Computed values

Formula	Case	Functional	Remark	Shortest bond from adsorbate Ga to surface Ru [Å]
GaEt3 adsorbed on bare Ru(0001)	coverage 0.99 per nm², intact	rev-vdW-DF2	at best metastable, as a reacted form is lower in r2SCAN+rVV10	2.62